Calculated properties

Compound	System	Method	Remark	Result
O vacancy–N complex near the amorphous Al2O3/bixbyite In2O3(001) interface	7.3 Å into the bixbyite In2O3 from interface 1	DFT-HSE06	one site in one model; the defect moves or rebonds away from this site; an unsure charge correction; not checked against measurements	N binding energy E_b (vs. free atom, E_F at the bixbyite In2O3 VBM, positive = bound) 5.22 eV; energy cost of removing the bound N as a free atom with E_F at mid-gap of bixbyite-phase In2O3 1.91 eV
an O vacancy with added N near the interface of amorphous SiO2 on amorphous InGaZnO4	5.6 Å into the amorphous SiO2 from interface 1	DFT-HSE06	one site in one model; a lower state of another sort isn't counted; not checked against measurements	N binding energy at fixed charge state q = +2 (free-atom reference, positive = bound) 0.64 eV; binding energy of N relative to a free N atom (positive if bound), Fermi level at midgap of amorphous InGaZnO4 0.64 eV; dissociation energy for release of a free N atom, E_F = E_CBM of a-InGaZnO4 3.17 eV
an O vacancy with added N near the interface of amorphous Al2O3 on amorphous InGaZnO4	5.1 Å into the amorphous Al2O3 from interface 2	DFT-r2SCAN	one site in one model; includes a wider rearrangement of the stack; a lower structure may be missing; the defect moves or rebonds away from this site; an unsure charge correction; not checked against measurements	energy released on binding a free N atom, with the Fermi level at the valence-band maximum of amorphous InGaZnO4 4.97 eV